Computed values

rev-vdW-DF2 predicts that the reaction Al(N(CH3)3)* → Al* + N(CH3)3* on Rh(111) (remark: this method puts whole depositions too far uphill) has a reaction energy with each species adsorbed separately of 0.29 eV. PBEsol ΔSCF on r2SCAN+rVV10 geometries gives a surface N atom (bonded to H and Si, and to Si of the adsorbate; level with the adsorbate-free surface's top heavy atom) beside the adsorbed product of the step N-H* + SiMe3(NMe2) → N-SiMe3* + HNMe2 on α-cristobalite SiO2(101) with a surface NH2 density of 4.9 nm⁻² (θ = 0.61 nm⁻²) (remark: its lab check passed, but had no case like this; one of several forms of this termination; the surface is metastable, as it has a lower form; the product may have lower forms) a N 1s core-level binding energy (CLBE, from the surface's pre-adsorption vacuum level, aligned to one measured peak) of 402.14 eV. scalar-relativistic ωB97M-V gives an isolated pair of neutral B and Ca atoms (lowest electronic state found, relative to the separate atoms) (remark: not checked against measurements) an interaction energy at a separation of 0.8 Å of 68.98 eV, an interaction energy at a separation of 0.9 Å of 42.18 eV, an interaction energy at a separation of 1 Å of 26.34 eV, an interaction energy at a separation of 1.1 Å of 17.05 eV, an interaction energy at a separation of 1.2 Å of 11.57 eV and an interaction energy at a separation of 1.3 Å of 8.197 eV. RPBE//r2SCAN+rVV10 predicts that the reaction SiHCl(g) → SiHCl* (addition to dangling bonds; the Si atom bridges the two sites) at two neighbouring top atoms (bare C and bare C) on otherwise H-covered 4H-SiC(000-1) (0.98 nm² cell) (remark: r2SCAN+rVV10 missed its lab check on barriers; a spin crossing wasn't calculated; the saddle may be that of another motion) has an activation barrier from the adsorbed state of 0.05 eV, a transition-state energy relative to the separated reactants of -2.24 eV and a reverse barrier of 1.77 eV. DFT (r2SCAN) gives an O atom (bonded to 3 In; 3.11 Å from the defect) (the lower in coupling of 2 such) at an O vacancy holding one H (charge -1; as H on metal; the missing O was bonded to 1 In, 1 Ga and 1 Zn; nearest metals In at 1.5 Å, Ga at 1.6 Å, Ga at 2.6 Å, Ga at 3.5 Å and Ga at 3.6 Å) in amorphous InGaZnO4 (a-InGaZnO4) (remark: such values missed their lab check; a learned potential made the glass; the structure isn't a minimum in HSE06; metals trap two of the electrons, and in HSE06 such forms are almost never as stable as charge +1) a NQCC C_Q for ¹⁷O of 4.87 MHz and a quadrupolar asymmetry of 0.35. DFT (PBEsol) predicts that the Σ53 (950)[001] symmetric tilt grain boundary in fcc Cu (remark: the same calculation in r2SCAN missed its lab check) has a GB energy of 1.045 J/m². r2SCAN ΔSCF on r2SCAN+rVV10 geometries predicts that a C atom (in CH3; bonded to 3 H, and to Ru of the surface) of the adsorbed product of the step Pt(MeCp)Me3 → Pt(MeCp)Me2* + Me* on Ru(0001) surface with a 1/4 ML p(2×2) oxygen adlayer in hcp hollow sites (θ = 0.99 nm⁻²) (remark: not checked against measurements; the product may have lower forms) has a core-level C 1s binding-energy shift (relative to C bonded to 3 H and C in gaseous Pt(MeCp)Me3, after adding the adsorbate-free surface's work function) of -3.06 eV, an initial-state part of the C 1s shift (relative to C bonded to 3 H and C in gaseous Pt(MeCp)Me3, after adding the adsorbate-free surface's work function) of 0.08 eV and a final-state (screening) part of the C 1s shift (relative to C bonded to 3 H and C in gaseous Pt(MeCp)Me3, after adding the adsorbate-free surface's work function) of -3.14 eV. scalar-relativistic PBE0 gives the Al + P system (two neutral atoms in free space) (energies in the center-of-mass system, classical scattering by the repulsive branch of the lowest state identified) (remark: not checked against measurements) a σ_m at 100 eV of 2.73 Å², a σ_m at 300 eV of 1.45 Å², a σ_m at 1000 eV of 0.673 Å² and a σ_m at 3000 eV of 0.266 Å².